At the DFT (PBEsol) level, monoclinic ZrO2 shows a relative energy E_rel (reference: Pbcn structure) of -75.38 meV per atom.